We ran harmonic transition-state theory on r²SCAN+rVV10//rev-vdW-DF2 on the surface reaction Ti(CH3CH(CH2)O)(ads) → Ti(ads) + CH3CH(CH2)O(ads) on Ti5Si3(0001), Si/Ti-terminated (remark: the same calculation in rev-vdW-DF2 missed its lab check on barriers; run without spin, with rev-vdW-DF2's change with spin added; the program warned about an electronic state; the barrier may be too low, as DFT didn't follow the whole path) and found that its log10 of the reverse rate constant in s⁻¹ at 300 °C, per site at unit coverages is 4.3.